Calculated properties

| Crystal | Space group | Functional | Electron band mass [mₑ] |
|---|---|---|---|
| SrFeRuO6 | P312 | r2SCAN+U | 7.00 |
| SrAg2S2 | P-3m1 | r²SCAN | 0.21 |
| BaRuIrO6 | P312 | r²SCAN | 2.20 |
| K2PtI6 | P4/mnc | r2SCAN+rVV10 | 0.74 |
| Na2CeP2 | P-3m1 | r²SCAN | 40.00 |
| SmTbY2N4 | P2/m | r²SCAN | 0.20 |
| cubic perovskite NdAlO3 | - | r²SCAN | 0.42 |
| RbClF4 | I4/mcm | r²SCAN | 2.00 |
| Li4(OH)3Br | P21/m | r²SCAN | 0.56 |
| K3Sm2HoTe6 | C2/m | r2SCAN+rVV10 | 0.48 |
| Au2Se | Pn-3m | r2SCAN+rVV10 | 0.34 |
| Cd5TeS4 | R3m | r2SCAN+rVV10 | 0.13 |
| Sr3SbAs | Pmmn | r2SCAN+rVV10 | 0.55 |
| SrLaMnFeO6 | Cm | r2SCAN+U | 1.00 |
| Ca3MgU2N6 | C2/m | r²SCAN | 1.30 |
| Ca2ZrMoO6 | P-1 | r2SCAN+U | 0.93 |
| RbLi7Si2O8 | C2/m | r²SCAN | 0.58 |
| scheelite-type HfSiO4 | I41/a | r²SCAN | 5.30 |
| CaAg2O4 | Pbcm | r²SCAN | 0.99 |
| Li3AgU2Te6 | C2/m | r2SCAN+rVV10 | 3.00 |
| NaPt2Se3 | P63mc | r²SCAN | 0.49 |
| orthorhombic Pb2MgWO6 | - | r²SCAN | 2.20 |
| fergusonite-type EuTaO4 | - | r²SCAN | 16.00 |
| Ba3LuRuIrO9 | P63mc | r²SCAN | 5.30 |
| BaPd(IO3)4 | P1 | r²SCAN | 5.50 |
| CaPa2MoO8 | Cmmm | r²SCAN | 3.60 |
| Mg7SCl12 | R-3 | r²SCAN | 0.39 |
| Rb2GdYSe4 | P-3m1 | r2SCAN+rVV10 | 0.66 |
| La3Ta2O2N5 | I4/mmm | r²SCAN | 0.21 |
| MnTi3O8 | P63mc | r2SCAN+U | 6.00 |
| Ag2In2Se3S | C2 | r2SCAN+rVV10 | 0.11 |
| Zn2Ge3O8 | C2/m | r²SCAN | 0.30 |